## AlN(0001) slab in which three of every four top aluminum atoms carry NH2 and the fourth carries NH3, reaction N-H* + MoCl5 → N-MoCl4* + HCl, 1.00 nm² supercell, gas pressure 10 Pa
transition-state theory on rev-vdW-DF2//r²SCAN+rVV10 results
remark: this method missed its lab check on sticking probabilities; a lower path may exist; a proton moves first, over the path's highest saddle; includes a surface proton's move; other bonds change too; the polar slab has an unscreened field
activation energy for reaction out of the adsorbed state from the Arrhenius equation at 250 °C: 0.48 eV
log10(k/s⁻¹) from the adsorbed state at 250 °C: 8.9

## bare platinum(111), MoCl5 adsorbed on a full inhibitor layer of bis(dimethylamino)dimethylsilane (bound by SiMe2(NMe2)2 → SiC6H17N2* + ½ H2; 1.2 per nm²), less one molecule per cell,, A = 1.67 nm² per cell
transition-state theory on optB88-vdW//r²SCAN+rVV10 results
remark: not checked against measurements; its electronic state is in doubt; with estimated vibrations
Arrhenius desorption activation energy of the intact molecule at 400 °C: 2.83 eV
lg(k_des/s⁻¹), molecular desorption, T = 250 °C: -9.1
lg(k_des/s⁻¹), molecular desorption, T = 400 °C: -3.0
lg(k_des/s⁻¹), molecular desorption, T = 550 °C: 0.8

## amorphous TiO2 with 4.1 OH per nm², reaction [C4H9S]* + Ru(tmm)(CO)3 → [C4H9S]Ru(tmm)(CO)2* + CO (Ru(tmm)(CO)3 = tricarbonyl(trimethylenemethane)ruthenium) at a full inhibitor layer of butanethiol (bound by BuSH + OH* → C4H9S* + H2O; 2.7 per nm²), 1.46 nm² cell, gas at 10 Pa
transition-state theory on rev-vdW-DF2//r²SCAN+rVV10 results
remark: not checked against measurements; from a constrained structure, not a true saddle; one patch of a glass that a learned potential made; with estimated vibrations
activation energy for reaction out of the adsorbed state from the Arrhenius equation at 250 °C: 1.41 eV
log10(k/s⁻¹) from the adsorbed state at 250 °C: -0.8
log10(k_rev/s⁻¹) at 250 °C: 10.2
log10 of the probability of reaction per gas-surface collision at 250 °C: -13.2

## wurtzite zinc oxide in P63mc, Al(Zn) center, charge +1, atom: Zn with 4 O at 1.95 to 2.05 Å, 3.2 Å from the defect
r2SCAN results
ground-state partial charge on zinc from Bader analysis: 1.28 e
change in Zn Bader charge relative to the perfect crystal: 0.01 e

## initially bare Si0.5Ge0.5(100), with buckled dimers (p(2×2)), after adsorbing 16.3 F per nm², reaction HF(g) → F(surface) + 1/2 H2(g), 1.23 nm² cell
RPBE//r²SCAN+rVV10 results
remark: r2SCAN+rVV10 missed its lab check on metals; a rebuilt layer, which a real surface needn't reach; one random arrangement of the alloy
mean energy of reaction for building up this coverage from zero: -1.19 eV

## Ge:ZrO2 in the antipolar Pbca phase, 6.25 cation% Ge, epitaxially strained to the (001) plane of the polar phase at +3% biaxial strain, in its own lowest-energy orientation, single Zr30Ge2O64 SQS
r²SCAN+rVV10 results
remark: not checked against measurements
energy with respect to the monoclinic-phase film: 116.8 meV per formula unit

## ordinary In–O bond in the vicinity of the interface of amorphous Al2O3 on amorphous InGaZnO4, 2.0 Å into the amorphous InGaZnO4 from interface 1, total charge 0, reaction: In-O + H2 → In-H + H-O
HISS results
remark: one path at one site in one model; the bonds that change differ from those named; an end point may not be fully relaxed; not checked against measurements
forward reaction barrier: 0.80 eV
reverse energy barrier: 1.61 eV
reaction energy: -0.81 eV

## the gas-phase ion-pair formation e⁻ + PHMe2 → PMe2⁺ + H⁻ + e⁻
ωB97M-V//ωB97X-D3(BJ) results
remark: not checked against measurements
0 K thermochemical limit for the reaction: 10.39 eV

## TiO2 (anatase, 16 f.u.) with 4 of the O sites occupied by F and 1 of the Ti sites vacant, stress-free C2 structure, lowest-energy arrangement identified, parent anatase axes, a ≤ b
r²SCAN+rVV10 results
remark: not checked against measurements; includes local shifts around the defects
mean Ti polar displacement along the a axis: 0.006 Å
b component of the average Ti polar displacement: 0.006 Å
mean Ti polar displacement along the c axis: 0.000 Å
ionic polarization P_ion (nominal charges): 1.7 μC/cm2

## inward diffusion of O at the Al-terminated γ-TiAl(110) surface, indices of the four-atom cell, 1.5 O atoms/nm², from its most stable site up to 2.15 Å deep to that 2.15 to 5 Å deep
RPBE on rescaled rev-vdW-DF2 geometries results
remark: not checked against measurements
zero-point-exclusive overall barrier height: 1.35 eV

## reaction [Ga(H2O)6]³⁺ + C3H6NO3⁻ ⇌ [Ga(C3H6NO3)(H2O)4]²⁺ + 2 H2O in aqueous solution, ligand, in any protonation state: L-serinate
ωB97M-V/SMD//B3LYP-D4 with no outer waters results
remark: this method missed its lab check; the method's mean absolute error on like measurements is 8.1 log units
log10 of the stability constant at 25 °C: 22.1
standard reaction Gibbs energy at 25 °C: -126.3 kJ mol⁻¹

## amorphous WO3 with 4.1 OH per nm² (a model of tungsten's native oxide), (ethylcyclopentadienyl)(pyrrolyl)ruthenium adsorbed, 1.46 nm² cell
transition-state theory on rev-vdW-DF2//r²SCAN+rVV10 results
remark: not checked against measurements; one patch of a glass that a learned potential made
Arrhenius desorption activation energy of the intact molecule at 250 °C: 1.20 eV
lg(k_des/s⁻¹), molecular desorption, T = 150 °C: 4.5
lg(k_des/s⁻¹), molecular desorption, T = 250 °C: 7.2
lg(k_des/s⁻¹), molecular desorption, T = 350 °C: 9.1
lg(k_des/s⁻¹), molecular desorption, T = 450 °C: 10.4

## gas-phase reaction AlCpI2 → AlCp + I2
optB88-vdW//PBE0-D3(BJ) results
remark: not checked against measurements
ΔH_rxn at 298 K: 267.0 kJ mol⁻¹

## low-density amorphous InGaZnO4 (4.75 g/cm³), O atom (neighbours Ga at 1.82 Å (which has 4 O), In at 2.08 Å (5 O), In at 2.18 Å (5 O)), pristine, quenched model 1, 1 eV broadening, energies calibrated against the measured ZnO peak
r²SCAN with a full core hole results
remark: such values missed their lab check; a learned potential made the glass
O K-edge absorption onset at a cross section of 0.25 Mb: 531.45 eV
intensity-weighted mean energy of the O K-edge absorption (528–548 eV): 538.61 eV
X-ray absorption peak energy Ep (O K edge, 1st of 5 peaks): 532.8 eV
O K-edge NEXAFS peak energy (2nd peak out of 5): 534.8 eV
O K-edge XANES peak position (peak 3 of 5): 536.7 eV
O K-edge XAS peak position (4th of 5 peaks): 538.6 eV

## gas-phase reaction Zr(MeCp)2Me(OMe) + HF → Zr(MeCp)2MeF + MeOH
PBE0-D3(BJ) results
remark: not checked against measurements; the reactants first form a complex; the barrier from the reactants' complex may be much higher
enthalpy of activation at 298 K (one step, relative to separated reactants): -30.9 kJ mol⁻¹
entropy change from separated reactants to the transition state of one step (298 K, 1 bar): -157 J/(mol K)

## one adsorbed Ir atom at an A-type step (square microfacet) of Ir(111) with an alternating Ir–Al step edge
transition-state theory on RPBE with r²SCAN+rVV10's prefactor results
remark: the same calculation in r2SCAN+rVV10 missed its lab check on barriers; the adatom is metastable, as it's lower once it enters or rearranges the surface; the added element's arrangement is assumed
terrace site-to-site jump frequency per path at 25 °C: 2.2e+06 s⁻¹
terrace site-to-site jump frequency per path at 100 °C: 3.7e+07 s⁻¹
terrace site-to-site jump frequency per path at 250 °C: 8.8e+08 s⁻¹
terrace site-to-site jump frequency per path at 400 °C: 5.1e+09 s⁻¹

## amorphous Si3N4 with 4.3 NH2 and 4.3 NH per nm², carrying the product of N-H* + MoO2Br2 → N-MoO2Br* + HBr, reaction MoO2Br* + H2 → MoHOBr(OH)*, 1.16 nm² cell
HSE06-D3(BJ)//r²SCAN+rVV10 results
remark: not checked against measurements; a lower path may exist; its edge-sharing tetrahedra may be unusually reactive; one patch of a glass that a learned potential made; the precursor's own reaction is doubtful; the slab has a lower form
barrier height measured from the adsorbed state: 2.08 eV
ΔETS (vs. separated reactants): 1.95 eV

## VC in Fm-3m
r2SCAN results
remark: run without spin, though r2SCAN would give the crystal moments
mean net atomic charge of V from Bader (QTAIM) analysis: 1.58 e
mean net atomic charge of C from Bader (QTAIM) analysis: -1.58 e

## single Ir atom on unsupported 1H-phase MoTe2 monolayer with one Mo atom removed
HSE06+rVV10 on r²SCAN+rVV10 geometries results
remark: the same calculation in r2SCAN+rVV10 missed its lab check
E_bind at the most favourable binding site, free-atom reference, positive when bound: 10.08 eV
transition-state energy for penetration relative to the free atom: -4.81 eV
lowest-energy-site energy with respect to an adatom on the pristine monolayer: -6.71 eV
transition-state energy of through-layer migration, adatom on the pristine layer as reference: -1.44 eV

## the gas-phase dissociation Se(vinyl)2 → Se(vinyl) + C2H3
ωB97M-V//ωB97X-D3(BJ) results
remark: not checked against measurements
bond dissociation energy (BDE) at 0 K: 2.99 eV

## gas-phase reaction Hf(MeCp)2Me(OMe) + HF → Hf(MeCp)2MeF + MeOH
transition-state theory on CCSD(T)//PBE0-D3(BJ) results
remark: not checked against measurements; the reactants first form a complex; the barrier from the reactants' complex may be much higher
base-10 logarithm of the per-molecule reaction rate in s⁻¹ at 200 °C and p(co-reactant) = 100 Pa: 3.4
base-10 logarithm of the per-molecule reaction rate in s⁻¹ at 300 °C and p(co-reactant) = 100 Pa: 3.2
base-10 logarithm of the per-molecule reaction rate in s⁻¹ at 400 °C and p(co-reactant) = 100 Pa: 3.0

## one adsorbed Rh atom at an A-type step (square microfacet) of Rh(111) with an alternating Rh–Ta step edge
transition-state theory on PBEsol results
remark: the same calculation in r2SCAN+rVV10 missed its lab check on barriers; the added element's arrangement is assumed
step-edge diffusion hop rate per path along the lower side of the step at 25 °C: 5.3e-05 s⁻¹
step-edge diffusion hop rate per path along the lower side of the step at 100 °C: 0.13 s⁻¹
step-edge diffusion hop rate per path along the lower side of the step at 250 °C: 980 s⁻¹
step-edge diffusion hop rate per path along the lower side of the step at 400 °C: 140000 s⁻¹

## tetragonal WSi2 (tungsten disilicide) in I4/mmm, C11b-type structure, uniaxially strained normal to (001), without Poisson contraction
r2SCAN results
minimum eigenvalue of the acoustic tensor at 6% tensile strain: 146.4 GPa
minimum eigenvalue of the acoustic tensor at 9% tensile strain: 110.4 GPa

## process CuCl(OH2)(g) + e⁻ → Cu(OH2)(g) + Cl⁺(g) + 2e⁻
r²SCAN-D4//ωB97X-D3(BJ) results
remark: not checked against measurements
0 K thermochemical limit for the reaction: 17.81 eV